| compound | space group | system | method | calculated bandgap [eV] | measured |
|---|---|---|---|---|---|
| trigonal La3In2Al | P-3m1 | - | r²SCAN+SOC | 0.00 | - |
| trigonal MgCd5S2Te4 | P3m1 | at 6 GPa | HSE06 | 1.14 | - |
| cubic YLaAl4 | F-43m | - | HSE06 | 0.00 | - |
| rhombohedral TlSrBr3 | R3c | - | HSEsol | 4.87 | - |
| HgTl2PbCl4 | C2/m | -1% biaxial strain in the (100) plane | r²SCAN+SOC | 1.95 | - |
| tetragonal AgIrCu | P4/nmm | - | HSE06 | 0.00 | - |
| GaAlN2 | Pmmn | -2% biaxial strain in the (100) plane | vdW-DF-C09 | 1.99 | - |
| orthorhombic BaScAgTe3 | Cmcm | - | HSE06 | 1.08 | - |
| tetragonal CHN | I4mm | at 4.5 GPa | HSE06+D3 | 7.58 | - |
| monoclinic Na2TlGaSe6 | Cm | - | HISS | 1.11 | - |
| CdAl4As4S | R3m | +0.75% biaxial strain in the (0001) plane | r²SCAN0 | 3.23 | - |
| trigonal Mg2CdZn3O6 | P3m1 | -1.6% biaxial strain in the (10-10) plane | DD-r²SCANH | 4.10 | - |
| orthorhombic SrGaSi | Pmmm | - | HSE06 | 0.00 | - |
| AgRbBi2S4 | C2 | - | HSE06 | 1.88 | - |
| trigonal palladium ditelluride | P-3m1 | -1.5% uniaxial strain along [0001] | HSE06 | 0.00 | unstrained PdTe2 (C6, P-3m1): band gap = 0 eV (a metal, no gap) |
| AlBP2 | P3m1 | - | LDA | 0.49 | - |
| tetragonal PrIrSi | P4/nmm | - | HSE06 | 0.00 | - |
| Al4CO4 | Cmc21 | +1% uniaxial strain along [010] | DD-RSH-CAM | 6.72 | - |
| tetragonal Ag2GaAlSe4 | I-4 | - | DD-r²SCANH | 2.18 | - |
| trigonal CdHgZn6S8 | P3m1 | - | LDA | 0.80 | - |
| FeCo3Sn8 | P422 | - | vdW-DF-C09 | 0.00 | - |
| TaW2MoAs4 | Amm2 | on the lattice of TaW2MoP4 | HSE06 | 0.00 | - |
| NiAs-type magnesium telluride | P63/mmc | +3% shear strain between [1-100] and [11-20] | rev-vdW-DF2 | 0.79 | unstrained MgTe (phase not stated): band gap = 3.6 eV |
| WSiO4 | I41md | - | HISS | 2.73 | - |